## half-Heusler HfPtGe
r2SCAN results
formation energy: -1.09 eV/atom

## MgAlPO (P2)
r2SCAN+rVV10 results
formation energy: -1.78 eV/atom

## Y2FeS5 (P1)
r2SCAN+rVV10 results
formation energy: -1.65 eV/atom

## orthorhombic Au2TiSi (Cmcm)
r2SCAN results
formation energy: -0.37 eV/atom